- sapphire (Al2O3), Fe_{Al}, charge 0, spin 5/2, about C3 symmetry, nucleus: Al with 6 O at 1.85 to 1.97 Å, 2.82 Å from the atom with the most spin, mean of 3 alike: DD-PBE0 on HSE06 geometries quadrupole coupling eQVzz/h of ²⁷Al 1.99 MHz, net spin on the atom (in its Voronoi cell) -0.001 electrons
- MoH2Cp2 adsorbed on Si-terminated hexagonal MoSi2(10-11): detailed balance with unit sticking on rev-vdW-DF2 (remark: this method missed its lab check on binding energies) log10 of the desorption rate constant in s⁻¹ (200 °C) 4.5, log10 of the desorption rate constant in s⁻¹ (300 °C) 6.7, log10 of the desorption rate constant in s⁻¹ (400 °C) 8.2